r²SCAN+rVV10 gives MoIn3Al8Sb12 in P1 a mean atomic volume of 31 Å³/atom.

r²SCAN+U gives MgV2O5 in Pmmn a mean atomic volume of 12 Å³/atom.

DFT (r2SCAN) predicts that Ru4BeSi3 in I4/mmm has a mean atomic volume of 12 Å³/atom.

DFT (r2SCAN) predicts that Ce3PuO8 in Cmmm has a mean atomic volume of 13 Å³/atom.